Computed values

| Compound | Space group | Method | Remark | Total magnetic moment per atom [Bohr magnetons per atom] |
|---|---|---|---|---|
| Mg5Cr7O16 | C2221 | r2SCAN | the magnetic order is undecided | 0.29 |
| Lu2UO6 | P-3m1 | r2SCAN | - | 0.00 |